DFT results

We ran PBEsol, Reuss's bound at 300 K on NaCl-type HoBi and found that its Reuss lower bound on the bulk modulus at T = 300 K from GGA-PBEsol is 58.8 GPa.